First-principles data

* Ru(0001) under a methylated silica monolayer that faces it with 4 metal-bound oxygens per Si8O12 cell, model low-k dielectric: DFT-r2SCAN (remark: not checked against measurements; an idealized interface) energy gained as the hydroxylated monolayer bonds to the metal and releases H2 (positive if favorable) 0.328 J/m²